[transition-state theory on rev-vdW-DF2//r2SCAN+rVV10] OH-terminated α-quartz SiO2(0001) (9.7 geminal silanols/nm²), etch step (*O)2Si(OH)2 + HF(g) → (*O)2SiF(OH) + H2O(g) (HF replacing OH, with a neighbouring group of the surface as the proton's relay), 1.44 nm² cell (remark: r2SCAN+rVV10 missed its lab check on barriers; a lower path may exist): log10 of the rate of crossing the barrier in s⁻¹ (from the gas at 1 Torr, per free site, 25 °C) = -9.8, log10 of the rate of crossing the barrier in s⁻¹ (from the gas at 1 Torr, per free site, 250 °C) = -4.8, log10 of the rate of crossing the barrier in s⁻¹ (from the gas at 1 Torr, per free site, 600 °C) = -2.1, log10 of the rate constant of crossing the barrier in s⁻¹ (from the adsorbed state, 25 °C) = -8.2, log10 of the rate constant of crossing the barrier in s⁻¹ (from the adsorbed state, 250 °C) = 0.5, log10 of the rate constant of crossing the barrier in s⁻¹ (from the adsorbed state, 600 °C) = 5.0
[DFT-LDA] rutile TiO2 with 6 Ge for Ti in 8 formula units, one quasi-random cell, stress-free, space group Imm2, the ideal rutile cell's axes a ≤ b, single domain at 0 K and fixed strain (remark: the same calculation in r2SCAN+rVV10 missed its lab check; a very soft mode makes the permittivity uncertain along one axis; functionals disagree over twofold along one direction; undoped rutile TiO2 comes out much too soft): lowest principal static permittivity = 17.8, middle principal static permittivity = 27.3, highest principal static permittivity = 119
[harmonic transition-state theory on rev-vdW-DF2] reaction Mo(acac)* → Mo(CH3C(O)CHC(CH2)O)* + H* on Mo(111), acac: acetylacetonate (remark: this method missed its lab check on barriers): log10 of the forward rate constant in s⁻¹ (200 °C) = 9.0, log10 of the forward rate constant in s⁻¹ (300 °C) = 9.6, log10 of the forward rate constant in s⁻¹ (400 °C) = 10.1, log10 of the backward rate constant in s⁻¹ (300 °C, per site at unit coverages) = 3.7
[optB88-vdW//rev-vdW-DF2] Ni(acac)2 adsorbed on Ni/Si-terminated NiSi(111) precovered with 1.3 acac per nm², 1.54 nm² cell, acac: acetylacetonate (remark: the same calculation in rev-vdW-DF2 missed its lab check on clean surfaces; it binds differently on the clean surface): change in adsorption energy from the clean surface (positive if weaker) = 0.52 eV